Calculated properties

| Crystal | Case | Method | Remark | Result |
|---|---|---|---|---|
| 4H-SiC(0001̄) with an adlayer of H | neutral Sn atom on Si's site, cell area 0.98 nm² | r2SCAN+rVV10 | - | mean length of the Sn atom's bonds to the host (in the second atomic layer) 2.72 Å; mean length of the Sn atom's bonds to the host (in the fourth atomic layer) 2.09 Å; mean length of the Sn atom's bonds to the host (in the sixth atomic layer) 2.09 Å |
| clean GaN(0001)-2×2 with Ga adatoms | neutral Sn atom on Ga's site, 1.05 nm² cell | r2SCAN+rVV10 | the polar slab has an unscreened field | mean length of the Sn atom's bonds to the host (in the top atomic layer (a site that bears an adatom)) 2.35 Å; mean length of the Sn atom's bonds to the host (in the top atomic layer (a threefold site)) 2.22 Å; ⟨d(Sn–host)⟩ for Sn in atomic layer 3 2.04 Å; mean length of the Sn atom's bonds to the host (in the fifth atomic layer) 2.06 Å |
| H-covered Si(110) | neutral Sn atom on Si's site, 1.25 nm² cell | r2SCAN+rVV10 | - | mean length of the Sn atom's bonds to the host (in the top atomic layer) 2.55 Å; mean length of the Sn atom's bonds to the host (in the second atomic layer) 2.55 Å; mean length of the Sn atom's bonds to the host (in the third atomic layer) 2.54 Å; mean length of the Sn atom's bonds to the host (in the fourth atomic layer) 2.53 Å; mean length of the Sn atom's bonds to the host (in the sixth atomic layer) 2.53 Å |